Computed values

HSE06 on r2SCAN+rVV10 geometries predicts that Ga-substituted AlN in the rocksalt structure (Ga cation-site fraction 66.7%) (stress-free, Ga32Al16N48 SQS supercell, one configuration) (remark: the same calculation in r2SCAN+rVV10 missed its lab check) has an energy relative to the wurtzite phase of 770.9 meV per formula unit.
DD-RSH-CAM gives La replacing Al in α-AlF3 (space group #167) (remark: less sure for a partly filled d or f shell; the host's gap may be too wide) a transition level above valence band (+1/0) of 3.81 eV and a transition level below conduction band (+1/0) of 11.70 eV.